Simulation summary

According to DFT-PBEsol, Al at the Σ11 (113)[1-10] STGB in fcc Ir (1.17 solutes per nm² of boundary) (remark: the same calculation in r2SCAN missed its lab check) has a min. E_seg, E(most stable segregation site) − E(most stable site in bulk Ir) of -0.23 eV.